Simulation summary

r2SCAN+rVV10 run on SiO₂ (amorphous, densified), one NH3 molecule, at the top of the barrier for crossing a ring of 6 Si and 6 O at one periodic cell's bottleneck, centred 2.05 Å from the nearest atom of the undisturbed structure, closest gas–glass contact H–O 1.70 Å (remark: the glass is a bond-switching model; a lower path may be missing) finished: Bader charge of the molecule = -0.01 e, longest bond length in the molecule = 1.022 Å, largest displacement of an atom of the glass = 0.39 Å, strain energy of the glass = 2.02 eV